## ordered CoGe0.25Si0.75 (R3), In_{Ge}, 1 in every 4 substituted
r²SCAN results
remark: doubtful: it includes the strain energy of another functional's geometry
substitution energy E_sub: 1.49 eV

## Rb4ClF3 (Pm-3m)
GGA-PBEsol results
calculated VBM–CBM gap: 5.14 eV

## ordered PtSe0.25S1.75 (P3m1), two-dimensional (2D) nanosheet, thickness of 2 layers
r2SCAN+D3(BJ) results
average nearest-neighbor distance: 2.394 Å
thickness between the outermost atoms: 7.868 Å
mean spacing of neighbouring layers: 5.200 Å

## SnBeS2 (Cm)
PBE+D3(BJ) results
mean spacing of neighbouring layers: 4.252 Å

## BN (P-6m2), sheet, 2 layers
rVV10 results
cleaving energy: 0.47 J m⁻²

## CuAl3 (Pm-3m), (111) surface, 4.5 Å film
r²SCAN results
surface energy: 0.89 J m⁻²

## wurtzite GaAs (P63mc), (11-20) surface, 4.0 Å film
WC results
ionisation energy: 5.47 eV
expt.: GaAs (F-43m): ionisation energy 5.56 eV

## GeHf2O6 (C222)
SevenNet-l3i5 (machine-learned potential) results
ω_max(Γ) of the simulation cell: 965.7 cm-1

## ordered InP0.5As0.5(11-20) surface (R3m), 8.6-Å-thick slab
GGA-PBE results
surface energy: 0.49 J m⁻²

## 1T-TiTe2, Bi_{Te}, 12.5% Bi-doped, under -1.6% (0001) epitaxial strain
rev-vdW-DF2 results
N(E) within ~0.4 eV of EF: 0.588 states/eV per atom

## GaSc2N3(010) surface (Immm), 4.5-Å-thick slab
GGA-PBEsol results
surface energy: 0.99 J m⁻²

## CrMoW2N4 (Cm)
GGA-PBEsol results
magnetic moment per atom: 0.16 μB/atom

## Sn2Mo2Se7S (Pm)
LDA results
remark: doubtful: it includes the strain energy of another functional's geometry
mixing enthalpy with respect to P21/m SnMoSe4 and P21/m SnMoS4: 19.99 meV per atom

## MoW6 (C2/m)
PET-OMat-S (machine-learned potential) results
wavenumber of the lowest-lying optical phonon at the Brillouin zone centre (negative if imaginary): 97.78 cm-1

## rhombohedral BiI3, two-dimensional (2D) nanosheet, thickness of 3 layers
PBE0@PBE results
E_vac − E_CBM: 3.44 eV

## ordered Si0.5Ge0.375Sn0.125 (R3m), V_{Si}^{0} (site 3 of 4), calculated in a cell of 32 atoms
GGA-PBE results
average displacement of first-nearest-neighbor atoms away from the defect site: -0.293 Å
max. displacement of host atoms: 0.331 Å

## B33 NiZr (Cmcm), Mn_{Ni}, x_Mn = 12.5%
GGA-PBEsol results
N(E) within ~0.4 eV of EF: 0.846 states/eV per atom

## TaMoC2 (P-6m2), neutral Ta-on-Mo antisite, 36-atom cell, from the pure elements
PET-OMAD-S (machine-learned potential) results
ΔEf: 0.01 eV

## Hf4CN3 (Cmmm), V_{C}^{0}, calculated in a cell of 32 atoms
r²SCAN results
average displacement of first-nearest-neighbor atoms away from the defect site: 0.044 Å
max. displacement of host atoms: 0.051 Å

## Co2C(001) surface (Pnnm), 5.7-Å-thick slab
LDA results
N(E) within ~0.2 eV of EF: 1.538 states/eV per atom

## ordered NaReAs0.5P0.5 (P4mm), V_{Re}^{0}, biaxially strained by +3% in the (001) plane, supercell of 24 atoms, pure-element chemical potentials
PET-MAD-S 1.6 (machine-learned potential) results
ΔEf: -0.33 eV

## ordered Ta0.5Nb0.5C (P-6m2), O_{C} (next to 3 Nb and 2 Ta), 1 in every 16 substituted
GGA-PBE results
N(E) within ~0.4 eV of EF: 0.431 states/eV per atom

## SnCu2Ag (Pmn21)
GGA-PBE results
N(E) within ~0.2 eV of EF: 0.284 states/eV per atom

## ZrSi2N4 (Pm)
GGA-PBEsol results
calculated VBM–CBM gap: 2.10 eV